{"compound": "triclinic Li4IrO5", "space_group": "P-1", "method": "r2SCAN meta-GGA", "NN Ir–O separation [Å]": 1.87, "NN Li–O separation [Å]": 2.03}
{"compound": "tetragonal manganese thiogallate", "space_group": "I-42m", "method": "r2SCAN meta-GGA", "NN Ga–S separation [Å]": 2.29, "NN Mn–S separation [Å]": 2.41}